DFT results

Formula	Symmetry	Case	Functional	Remark	Result
Cs2SnBr3I3	Fmm2	-2.4% biaxial strain in the (100) plane	PET-MAD-S 1.6+D3(BJ) (machine-learned potential)	-	atomic volume 38.4 Å^3/atom
Pb7S4Se3	R3m	-	SCAN	doubtful	directionally averaged hole effective mass (harmonic mean) 0.121 m₀
Cd4SSeTe2	Pm	at 0.5 GPa	Stillinger-Weber (force field)	-	atomic volume 29.6 Å^3/atom
PbSiGe₆	Amm2, No. 38	+1.6% [010] uniaxial strain, lateral dimensions fixed	GFN1-xTB (tight binding)	-	energy difference ΔE with respect to the unstrained lattice 1.931 meV per atom; axial stress under uniaxial loading (tensile positive) 1.471 GPa